First-principles data

- the reaction Mo((CH3)3CN)2(N(CH3)2)2* → Mo((CH3)3CN)2(N(CH3)2)* + N(CH3)2* on Mo(110) precovered with 14.3 Al per nm², 1.75 nm² cell: harmonic transition-state theory on rev-vdW-DF2 (remark: this method missed its lab check on clean surfaces' barriers; may be too fast, as any rise to the separated fragments isn't counted) log10 of the forward rate constant in s⁻¹ at 200 °C 10.7, log10 of the forward rate constant in s⁻¹ at 300 °C 11.1, log10 of the forward rate constant in s⁻¹ at 400 °C 11.3, log₁₀ of the surface reaction probability per collision from the gas phase at 300 °C 0.0
- acid hydrolysis of the Ge–O bond in the SiGe cluster model Ge(SiH3)3-OH by aqueous H3O⁺, 3 further explicit waters, etchant at 1 mol/L, associative path: LC-ωPBE-D3(BJ)/SMD//B3LYP-D4 (remark: this method missed its lab check; a structure keeps a stray imaginary mode) free energy of the adduct intermediate relative to the isolated reactants at 25 °C 19.2 kJ mol⁻¹